DFT results

## sinoite (Si2N2O), carbon at the nitrogen position, charge -1, atom: N with 3 Si at 1.70 to 1.75 Å, 2.8 Å from the defect
PBEsol ΔSCF on r2SCAN geometries results
remark: such values missed their lab check
ΔBE(N 1s) vs. defect-free bulk: -0.91 eV

## cleavage of the Si–H bond in the Si(GeH3)3–H cluster model of SiGe by OH⁻ in aqueous solution, 1 M etchant, 3 more waters treated explicitly, associative channel
ωB97M-V/C-PCM//B3LYP-D4 results
remark: this method missed its lab check
free energy of the pre-reaction complex with respect to the isolated reactants at 25 °C: 41.9 kJ/mol
free energy of the Si–O bond-forming transition state TS1 relative to the isolated reactants at 25 °C: 46.0 kJ/mol
free-energy difference at 25 °C (first intermediate, an adduct, minus separated reactants): 15.7 kJ/mol
Gibbs energy at 25 °C of the second transition state, where the silicon–hydrogen bond breaks, referenced to infinitely separated reactants: 74.6 kJ/mol
G(INT2) − G(separated reactants) at 25 °C (bond broken, new group on the center): 63.3 kJ/mol
Gibbs energy ΔG of the post-reactive complex relative to the reactants at infinite separation (25 °C): -61.4 kJ/mol

## Ti(CH3NCH2)(N(CH3)2)Cl2 adsorbed on Si/Ti-terminated C54-TiSi2(131) (axes a < b < c)
rev-vdW-DF2 results
shortest Ti–Si bond length between adsorbate and surface: 2.60 Å
minimum Ti-Ti bond length between adsorbate and surface: 3.04 Å
shortest C–Si bond length between adsorbate and surface: 1.95 Å
shortest N–Ti bond length between adsorbate and surface: 2.04 Å
shortest C–Ti bond length between adsorbate and surface: 2.56 Å
shortest Cl–Ti bond length between adsorbate and surface: 2.37 Å

## dissociative attachment process e + NbBr3 → Br⁻ + NbBr2 in the gas phase
CCSD(T)//ωB97X-D3(BJ) results
remark: not checked against measurements
thermodynamic threshold energy at 0 K: 0.35 eV

## pristine (100) surface of TiN, reaction [C2H3O2]* + MoCp2H2 → H* + [C2H3O2]MoH(C5H5)2* (MoCp2H2 = bis(cyclopentadienyl)dihydridomolybdenum) at a full inhibitor layer of acetic acid (bound by AcOH → C2H3O2* + ½ H2; 5.6 per nm²), lateral cell area: 1.78 nm²
rev-vdW-DF2//r2SCAN+rVV10 results
remark: not checked against measurements
final-state energy with products adsorbed, relative to reactants at infinite separation: 1.85 eV

## elementary reaction Ta(CH3C(CH2)CH3)I4* → TaI4* + CH3C(CH2)CH3* on the Al termination of Al3Ta(110)
optB88-vdW//rev-vdW-DF2 results
remark: this method puts whole depositions too far uphill
reaction energy at infinite separation of the adsorbed species: -1.09 eV

## NO on p(2×1)-O/W(110), 0.5 ML O in threefold hollows, molecularly adsorbed at 0.88 per nm²
r2SCAN+rVV10 results
net atoms-in-molecules (Bader) charge on the adsorbate: -1.42 e
ΔΦ: 0.28 eV
size of the Hirshfeld-partitioned spin moment on the adsorbed species: 0.00 μB

## single F-for-O substitution in an amorphous oxide with cation composition In:Ga:Zn = 1:1:2, charge -1, as a fluoride ion, with two electrons trapped near it, with F bonded to Zn at 2.02 Å, In at 2.20 Å, In at 2.48 Å
r2SCAN results
remark: a learned potential made the glass; in a larger cell the conduction band may take its electrons
wavenumber of the highest harmonic normal mode of the defect in a frozen host: 350 cm^-1
Bader charge on that F atom: -0.82 e

## interstitial H near the interface of Al2O3 on 4H-SiC(0001), 2.5 Å into the 4H-SiC from interface 1, the Si face, (0001), of 4H-SiC against Al2O3, bonded to 1 C + 1 Si at charge +1, bonded to 3 Si at charge -1
r2SCAN results
remark: one site in one model; shallow levels aren't counted; its depth differs with its charge
stable charge state q at EF = EV (4H-SiC): 1 e
equilibrium charge state at EF = EC in 4H-SiC: -1 e

## La/Al co-doped SrTiO3 perovskite (1 La replacing Sr and 1 Al replacing Ti per 4 f.u.), 0% biaxially strained (001) film, most favorable arrangement found, P1 structure, a ≤ b in the pseudocubic setting, single-domain fixed-strain response at 0 K
LDA results
remark: the same calculation in r2SCAN+rVV10 missed its lab check; for one orientation of the dopants; the cell is polar, so this may be a frozen ferroelectric's response; omits the quantum motion that keeps real SrTiO3 non-polar
average static permittivity ⟨εs⟩: 96.8
static dielectric constant εs normal to the film plane: 54.2
a-axis static dielectric constant: 88.6
static permittivity εb: 148
c-axis static dielectric constant: 54.1

## Br-covered Rh(111) (1.0 Br atoms per nm² on the terrace), etch step *RhBr2 + *Br → RhBr3(g) (the Rh is an adatom, and takes Br from the terrace), lateral cell area of 0.99 nm²
RPBE//r2SCAN+rVV10 results
remark: not checked against measurements; a higher saddle may lie on the way; its electronic state is in doubt; r2SCAN+rVV10's magnetism here may be an artefact
energy barrier: 0.30 eV

## hydroxylated monoclinic HfO2(-111), with 2.3 terminal OH and 2.3 bridging OH per nm², C atom (in C8H8O2Ru; bonded to O and Ru; one of 2 alike) of the adsorbed product of the step Ru(chd)(CO)3 → Ru(chd)(CO)2* + CO (chd = 1,3-cyclohexadiene), coverage 0.76 per nm²
r2SCAN ΔSCF on r2SCAN+rVV10 geometries results
remark: not checked against measurements; the product may have lower forms
core-level C 1s binding-energy shift (relative to C bonded to O and Ru in gaseous Ru(chd)(CO)3): -1.17 eV
initial-state part of the C 1s shift (relative to C bonded to O and Ru in gaseous Ru(chd)(CO)3): -0.24 eV
final-state (screening) part of the C 1s shift (relative to C bonded to O and Ru in gaseous Ru(chd)(CO)3): -0.93 eV